Calculated properties

MnPt2 in Immm by r2SCAN (remark: not the ground state) → density of states within about 0.2 eV of the Fermi energy 0.928 states/eV per atom, mean Fermi velocity ⟨vF⟩ 3.802 10⁵ m/s, degree of spin polarisation around EF 25.83 %, max. atomic spin moment ms 4.079 μB
Y3FeZn2 in P4/mmm by HSE06 (remark: doubtful: the cell isn't fully relaxed; without LO-TO splitting) → highest-frequency Γ mode without LO–TO splitting 183 1/cm
SrS2 in I4/mcm, No. 140, under 1.5 GPa by PET-MAD-S 1.6 (machine-learned potential) → mean phonon thermal conductivity κph at a temperature of 300 K 6.232 W/m·K, lattice thermal conductivity κ⊥ (normal to c) at room temperature 6.398 W/m·K, c-axis κ_lat at room temperature 5.902 W/m·K, isotropic average of the lattice thermal conductivity tensor at room temperature in the absence of isotopic disorder 6.279 W/m·K
NbRuN2 in Pmc21, No. 26 by PBEsol → density of states within about 0.2 eV of the Fermi energy 0.415 states/eV per atom, polycrystalline shear modulus in the Voigt-Reuss-Hill approximation 102.9 GPa, isotropic Young's modulus in the Voigt–Reuss–Hill (VRH) scheme 241.5 GPa, Poisson's ratio νH in the Hill approximation 0.174, longitudinal sound velocity vl (polycrystalline) 5.700 km s⁻¹, transverse elastic wave velocity in the polycrystal 3.580 km s⁻¹
SiGeO4 in Pnc2, No. 30 by HSE06 (remark: doubtful: it includes the strain energy of another functional's geometry) → GeO2–SiO2 mixing energy (Pbcn endmembers as reference) 21.08 meV atom⁻¹
RuPtO4 in Cmmm, No. 65 by HSEsol (remark: doubtful: the cells may be in different spin or electronic states, so their differences needn't come from the stated change) → theoretical energy band gap 0.00 eV
PtTe in R-3m, +2.4% uniaxial strain along [1-100] by r²SCAN+D3(BJ) → mean transverse strain ε_trans -1.010 %
Mg4SSe2Te in P-4m2, No. 115, uniaxially strained by +1.6% along [110], zero transverse strain by PET-OMat-S (machine-learned potential) → E_strained − E_unstrained 1.315 meV atom⁻¹, tension-positive uniaxial stress 0.941 GPa
CaTiF6 in Fm-3m by DD-r²SCANH → theoretical minimum vertical band gap 11.24 eV
2H-WSe2 in P63/mmc, No. 194, +2.25% shear deformation between [1-100] and [11-20] by GFN1-xTB (tight binding) → E_strained − E_unstrained 2.362 meV atom⁻¹, shear stress τ 1.780 GPa
Ba3Sb2O8 in R-3m, No. 166, +2.4% equibiaxial strain in (0001) by r2SCAN → minimum optical phonon frequency ω_min at the Γ point (imaginary modes negative) -49.44 1/cm
Na2LaBiSe4 in P2/m, No. 10 by B3PW91 → theoretical minimum vertical band gap 2.848 eV
MoPt2-type WPt2 by r2SCAN → lattice parameter a 2.771 Å, b-axis lattice constant 3.958 Å, lattice constant c 8.298 Å, volumetric mass density 20.95 g/cc, mean nearest-neighbour (NN) spacing 2.729 Å, shortest Pt nearest-neighbour distance 2.708 Å
NaCuC2 in P4/mmm by evGW0@r²SCAN → theoretical energy band gap 2.23 eV
Ba4CdTe5 in I4/mmm by vdW-DF2 → average volume per atom 44.7 Å3/atom
BaSrCa2P2O in I4mm by MACE-MPA-0 (machine-learned potential) → average volume per atom 24.9 Å3/atom
NbZn2Ag in P4/mmm, on the lattice of NbAu2Ag by LDA → density of states within about 0.2 eV of the Fermi energy 0.432 states/eV per atom, mean Fermi velocity ⟨vF⟩ 5.693 10⁵ m/s
TiTaAgC in R3m, No. 160 by RPA@r²SCAN → formation energy from the elements -0.39 eV per atom
Ti2MoNi in P4/mmm by PET-OMat-S (machine-learned potential) → average volume per atom 14.7 Å3/atom
AlPbO3 in P-31m, +0.5% uniaxial strain along [11-20] by HSE06 → lattice parameter a 5.042 Å, lattice constant c 6.671 Å, volumetric mass density 6.360 g/cc, mean nearest-neighbour (NN) spacing 1.931 Å, shortest Pb nearest-neighbour distance 2.066 Å, longest center-to-vertex distance in the Pb coordination polyhedron 2.067 Å
La2SnPbO2 in P4mm, No. 99 by HSE06 → theoretical energy band gap 0.00 eV
LiAlSe2O8 in C2/m, No. 12 by SevenNet-0+D3(BJ) (machine-learned potential) → formation energy from the elements -1.41 eV per atom
SnSi5 in I-4m2, No. 119, uniaxial [001] strain of +1.5% by WC → E_strained − E_unstrained 1.595 meV atom⁻¹, tension-positive uniaxial stress 1.524 GPa
SnSeS in P2/m, No. 10 by DD-RSH-CAM → theoretical minimum vertical band gap 1.923 eV
CuAu-ordered CuAlSe2 in P-4m2 by PBEsol → minimum optical phonon frequency ω_min at the Γ point (imaginary modes negative) 67.65 1/cm, mean phonon thermal conductivity κph at a temperature of 300 K 9.017 W/m·K, lattice thermal conductivity κ⊥ (normal to c) at room temperature 9.684 W/m·K, c-axis κ_lat at room temperature 7.684 W/m·K, isotropic average of the lattice thermal conductivity tensor at room temperature in the absence of isotopic disorder 9.192 W/m·K
Zr2Si2TeSe in P4mm, No. 99 by r2SCAN (remark: without LO-TO splitting) → highest-frequency Γ mode without LO–TO splitting 340 1/cm
Bi3AlSe6 in R3m by GFN1-xTB (tight binding) → average volume per atom 24.4 Å3/atom
NiAu4Ag in P4/mmm, +3% shear strain between [100] and [001] by PBEsol → minimum optical phonon frequency ω_min at the Γ point (imaginary modes negative) 48.69 1/cm
BaAg2Si2 in I4/mmm, No. 139 by HSE06 → formation energy from the elements -0.24 eV per atom
Zn3Si5 in R-3m, No. 166 by HSE06 → theoretical energy band gap 0.00 eV
Mn2CoAl in F-43m by r²SCAN+rVV10 (remark: doubtful: the run may have ended in a false, metastable or unconverged electronic or spin state) → max. atomic spin moment ms 3.658 μB
Ba2N2F in C2/c, No. 15, -2% equibiaxial strain in (001) by r2SCAN → theoretical energy band gap 0.00 eV